r2SCAN predicts that wurtzite AlN alloyed with Sc at 33.3% of cation sites, with Sc filling contiguous (0001) planes in turn (stress-free, Al32Sc16N48 cell, uniform polarization reversal through the layered hexagonal structure) has a spontaneous polarization (half the charge switched along c) of 119.2 μC/cm².
r2SCAN gives wurtzite AlN doped with 33.3% Gd on the cation sites ((0001) film at -1% biaxial strain, one quasi-random Al32Gd16N48 cell, uniform polarization reversal through the layered hexagonal structure) a spontaneous polarization (half the charge switched along c) of 113.4 μC/cm².